{"compound": "the gas-phase oxidative addition Ru(CO)3 + GeH4 → RuH(GeH3)(CO)3", "method": "ωB97X-D3(BJ)", "Hirshfeld charge on the Ru in the product [e]": 0.21}